DFT results

1. RuLiZn2 (space group P4/mmm): HSE volume 13 Å³ per atom
2. FrPtO2 (space group Cmcm): HISS electronic density of states near the Fermi level (within about 0.4 eV) 0.373 states/eV per atom
3. K2CaZrS4 (space group P2/m): HSE (remark: without LO-TO splitting) ω_max(Γ) 312 1/cm
4. Mg3HgO4 (space group P3m1): r²SCAN ΔH_f -2.2 eV per atom
5. La2PSe (space group R-3m): PET-OMAD-S (machine-learned potential) bulk modulus B 68 GPa
6. Li2PbGeS4 (space group I-42m), under uniaxial strain of +2.4% in the [001] direction: r²SCAN theoretical E_g^dir 2.651 eV
7. HfZr2NiRu2 (space group I4mm): SevenNet-l3i5 (machine-learned potential) ΔH_f -0.6 eV per atom
8. cubic BaSi2, -2.4% biaxial strain parallel to (001): SOGGA lowest optical phonon frequency at Γ (imaginary shown as negative) 59.36 1/cm
9. Pd3InSn2 (space group Cmmm): r²SCAN+rVV10 electronic density of states near the Fermi level (within about 0.4 eV) 0.313 states/eV per atom
10. CdSbI (space group P2_1/m): DFT-LDA volume 36 Å³ per atom
11. CsAuMnTe2 (space group Cmme): r²SCAN+rVV10 (remark: not the ground state) net spin moment 1.0 μ_B/atom
12. NiPtAg2O4 (space group P2/m), under uniaxial strain of -3% in the [010] direction: BEEF-vdW volume 13 Å³ per atom